DFT results

Task: estimate the r²SCAN+D3(BJ) result for a 2D sheet of TiS3 (space group Cmcm) (1L).
Answer: hole conductivity effective mass (directional harmonic mean) 0.471 m0

Q: What does DFT (r2SCAN) give for the (110) β-PbO2 surface (space group P42/mnm) (10.6 Å thin film)?
A: The calculated minimum direct band gap is 0.333 eV.

Q: What does DFT (PBEsol) give for Ti4CoBi2 (space group I4/mcm)?
A: The mean atomic volume is 19 Å³ per atom.

Q: What does LAK give for a neutral Te vacancy (site 3 of 6) in Mg3Cd2HgTe6 (space group Cm) (36-atom cell, from the pure elements) (remark: doubtful: it includes the strain energy of another functional's geometry)?
A: The E_form is 1.7 eV.

Q: What does DFT (LDA) give for Pt4Pd5Ge4 (space group P-1)?
A: The density of states N(E) averaged over approximately EF ± 0.4 eV is 0.346 states/eV per atom.

Q: What does DFT (LDA) give for the (111) Fe3Sn surface (space group Pm-3m) (6.5 Å thin film)?
A: The net magnetization is 1.7 μB/atom.

Q: What does optB86b-vdW give for SrLaPd2As2 (space group Imm2)?
A: The calculated energy gap is 0.0 eV.

Q: What does PET-MAD-S 1.6 (machine-learned potential) give for V4GaGeC2 (space group P-6m2)?
A: The mean atomic volume is 12 Å³ per atom.